First-principles data

| crystal | space group | theory | cell volume per atom [Å^3/atom] |
|---|---|---|---|
| MgCuF4 | P21/c | DFT-PBEsol | 11 |